Simulation summary

formula  space group  method  remark  energy relative to the composition-weighted average of RhBiS and RhPS in their P213 forms [meV/atom]
Rh4Bi3PS4  R3  DFT-LDA  doubtful: it includes the strain energy of another functional's geometry  70.83